DFT results

Q: What does r2SCAN shifted to the HSE06 gap give for Na₂Rh₂GeSe₆ in No. 12?
A: The calculated onset above band gap is 0.20 eV, the onset of direct absorption at 10 per μm is 2.22 eV, the direct absorption at 589 nm is 3.3 per μm and the efficiency of an ideal solar cell 0.5 μm thick by direct absorption is 19.2 %.

Task: estimate the r2SCAN+rVV10 result for KHgInCl₆ in No. 163.
Answer: mean Bader basin volume (K) 21.6 Å³, mean Bader basin volume (Hg) 19.8 Å³, mean Bader basin volume (In) 13.6 Å³ and mean Bader basin volume (Cl) 33.1 Å³

Task: estimate the r2SCAN+rVV10 result for MgGa2TeSe6 in C2/c.
Answer: electrons per atom (filled shells, Se 4p) 4.6 and band centre from the valence band top (filled shells, Se 4p) -2.48 eV

Q: What does r²SCAN give for Sc4SeS4 in C2/m?
A: The volume is 20.3 Å³ per atom.

Q: What does HSE06 give for NaAmSe₂ in No. 166?
A: The calculated least direct gap is 1.68 eV.

Q: What does r²SCAN give for Zr₆MnAs₂ in No. 189?
A: The nearest neighbours (Zr–Mn) is 2.63 Å and the nearest neighbours (Zr–As) is 2.85 Å.

Q: What does r²SCAN give for La₂InRhO₆ in No. 14?
A: The field gradient Vzz (La) is -12.1 ×10²¹ V/m², the field gradient's asymmetry (La) is 0.08, the quadrupole coupling size (La) is 60.3 MHz, the highest NQR line (La) is 12.9 MHz, the field gradient Vzz (In) is -1.56 ×10²¹ V/m² and the field gradient's asymmetry (In) is 0.38.

Q: What does r²SCAN give for Li₂C₂N₈·2H₂O in No. 2?
A: The r2SCAN gap without the coupling is 4.63 eV.

Task: estimate the r²SCAN result for CrMn₃Co₄ in No. 139.
Answer: plasma frequency 2.87 eV, rms Fermi velocity 2.81 ×10⁵ m/s, resistivity times mean free path 19.9 ×10⁻¹⁶ Ω m², lowest plasma frequency 2.38 eV, highest plasma frequency 3.09 eV and resistivity times mean free path along best axis 16.7 ×10⁻¹⁶ Ω m²

Q: What does r²SCAN give for YRu₂RhC in No. 123?
A: The states at the Fermi level is 0.44 per eV per atom.

Task: estimate the r²SCAN result for europium disilicide (EuSi₂) in No. 141.
Answer: bulk modulus 66 GPa

Q: What does r²SCAN give for AgRhSnS₃ in No. 63?
A: The calculated band gap is 0.00 eV.